Task: estimate the DFT (r2SCAN) result for an N vacancy with 2 F atoms added near the interface between Al$_{2}$O$_{3}$ and Al$_{0.25}$Ga$_{0.75}$N(0001) (at a depth of 1.5 Å in Al$_{0.25}$Ga$_{0.75}$N, measured from interface 1 between its Ga face (0001) and Al$_{2}$O$_{3}$) (remark: one site in one model; the defect moves or rebonds away from this site; a lower state of another sort isn't counted; includes a wider rearrangement of the stack; not checked against measurements).
Answer: binding energy (positive if bound) relative to 2 separate atoms of interstitial F 5.1 Å into the Al0.25Ga0.75N (Fermi level at the VBM of Al0.25Ga0.75N) 7.52 eV